First-principles data

Within PET-OMAD-S (machine-learned potential), Cs2 Ge1 Hg1 Se4 (space group I-4) is found to have an E_f of -0.71 eV atom⁻¹.

WMoPt2 (space group Pmmm) was studied in r²SCAN, where its E_f equals -0.22 eV atom⁻¹.